Crystal  Space group  Functional  Calculated smallest valence-to-conduction band gap at the same k-point [eV]
Br3 K1  P-1  r2SCAN+SOC  1.849